Simulation summary

Formula, Space group, Method, Remark, Result, experiment
Cs2MnCl4, "I4/mmm, no. 139", HISS, not the ground state, elastic tensor component C33 35.91 GPa; elastic tensor component C44 5.40 GPa; max. atomic spin moment ms 4.663 μ_B; Poisson's ratio (Hill) 0.302; polycrystalline longitudinal sound velocity 3.069 km s⁻¹; S-wave velocity of the polycrystalline material 1.633 km s⁻¹, "ordered moment 4.9 μB (α (low-temperature, K2NiF4 type), for Mn, 4.2 K, neutron diffraction)"
Hf2TiS6, P-31m, HSEsol, -, calculated bandgap energy 1.30 eV, -